Calculated properties

According to hybrid DFT (HSE06), an aluminum atom occupying a molybdenum lattice site in 2H-molybdenum(IV) sulfide (remark: a lower state may be missing; not checked against measurements) has a minimum stable charge state of -2 e. According to hybrid DFT (HSE06), interstitial F in alpha-Al2O3 in R-3c (remark: a lower state may be missing; this method missed its lab check) has a minimum stable charge state of -1 e. According to DD-RSH-CAM, Al on Si's site in alpha-Si3N4 in P31c (on the 6c site with 4 N neighbours at a mean 1.73 Å) (remark: a lower state may be missing; a further charge may be stable; this method missed its lab check) has a minimum stable charge state of -1 e. According to DD-RSH-CAM, Ru on Y's site in YAl3N4 in Cm (an ordered alloy) (remark: a charge may not be stable) has a minimum stable charge state of -2 e. At the r2SCAN+rVV10 with HSE06 band edges level, a germanium atom occupying a tungsten lattice site in 2H-tungsten(IV) selenide in P6₃/mmc shows a minimum stable charge state of -2 e. At the DD-RSH-CAM level, a gold atom occupying a germanium lattice site in zincblende Ge₀.₅Si₀.₅ in F4̄3m (remark: a charge may not be stable) shows a minimum stable charge state of -2 e. At the r2SCAN+rVV10 with HSE06 band edges level, a bismuth atom occupying an indium lattice site in indium(III) arsenide (InAs) (remark: a further charge may be stable; this method missed its lab check) shows a minimum stable charge state of 0.00 e. According to r2SCAN with HSE06 band edges, Si on Zr's site in HfZrO4 in P-1 (an ordered alloy) (remark: a further charge may be stable) has a minimum stable charge state of -2 e. At the hybrid DFT (HSE06) level, a hydrogen atom occupying a nitrogen lattice site in monoclinic Al₇BN₈ in Cm (ordered alloy, Wyckoff position 2a, neighbors: 1 B + 3 Al, mean distance 1.83 Å) (remark: a charge may not be stable; the carriers may be the host's own) shows a minimum stable charge state of -2 e. At the DD-RSH-CAM level, a rhodium atom occupying a lanthanum lattice site in hexagonal lanthanum(III) oxide (remark: a further charge may be stable) shows a minimum stable charge state of -4 e. At the DD-RSH-CAM level, an interstitial oxygen atom in aluminium nitride (AlN) (remark: a lower state may be missing; this method missed its lab check) shows a minimum stable charge state of -2 e. At the DD-RSH-CAM level, an interstitial boron atom in bromellite (beryllia) (remark: a lower state may be missing; this method missed its lab check) shows a minimum stable charge state of -3 e. According to r2SCAN with HSE06 band edges, Au on Al's site in InAl7N8 in Cm (an ordered alloy, on the 4b site with 4 N neighbours at a mean 1.90 Å) has a minimum stable charge state of -2 e. At the r2SCAN+rVV10 with HSE06 band edges level, an interstitial ruthenium atom in romarchite (stannous oxide) (remark: a lower state may be missing; a further charge may be stable; this method missed its lab check) shows a minimum stable charge state of 0.00 e. At the r2SCAN with HSE06 band edges level, an interstitial arsenic atom in anatase titania (remark: a lower state may be missing; a further charge may be stable) shows a minimum stable charge state of 2 e. At the r2SCAN+rVV10 with HSE06 band edges level, Ge on Te's site in 2H-MoTe2 in P63/mmc (remark: a lower state may be missing) shows a minimum stable charge state of -1 e.